Calculated properties

Q: What does DFT-r2SCAN give for a Zn atom (bonded to 4 O; 3.82 Å from the defect) at an O vacancy (charge 0; the missing O was bonded to 1 In and 2 Zn; nearest metals Zn at 1.9 Å, In at 1.9 Å, Zn at 2.3 Å, Ga at 2.8 Å and Ga at 3.0 Å) in amorphous InGaZnO4 (remark: not checked against measurements; a learned potential made the glass; with the core hole its sign may differ)?
A: The Zn 1s binding energy shift in the initial-state approximation, relative to the Zn mean in the pristine film is 0.06 eV and the change in the atom's initial-state Zn 1s binding energy on introducing the defect is 0.01 eV.